According to r2SCAN, V₂MoSi₆ [C222] has an elastic constant (C44) of 158 GPa, an elastic constant (C55) of 156 GPa and an elastic constant (C66) of 171 GPa.
At the r2SCAN+rVV10 level, La2YSnN [P4/mmm] shows an elastic constant (C11) of 152 GPa, an elastic constant (C12) of 31.7 GPa, an elastic constant (C13) of 54.4 GPa, an elastic constant (C33) of 154 GPa, an elastic constant (C44) of 54.6 GPa and an elastic constant (C66) of 28.0 GPa.